DFT results

Crystal; Space group; Theory; Remark; Formation energy per atom [eV/atom]
BaSnS₃; C2/m; r2SCAN meta-GGA; -; -1.31
Zr2PdNiZn2In2; P-4m2; DFT-LDA; -; -0.44
MgGa₂GeN₄; Pm; DFT (PBEsol); -; -0.60
NaGeSb; R3m; SCAN; -; -0.23
LuIrF₆; R3̄; HSE06 hybrid DFT; -; -2.87
HfTiMoPd; P4mm; r2SCAN meta-GGA; -; -0.43
MnCo₄Ga₃; R3̄m; DFT-LDA; doubtful: it includes the strain energy of another functional's geometry; -0.28
Hf₆CO₂; P3̄1m; DFT (PBEsol); -; -1.42
Mg₄InGaP₂N₈; Pm; MACE-MPA-0 (machine-learned potential); -; -0.78
Ti₄AlAsN₂; P6̄m2; DFT (PBEsol); -; -1.35
YLaNi₄Ga₂; P6̄m2; r2SCAN meta-GGA; -; -0.53
TaRhNi4; F-43m; r2SCAN meta-GGA; -; -0.29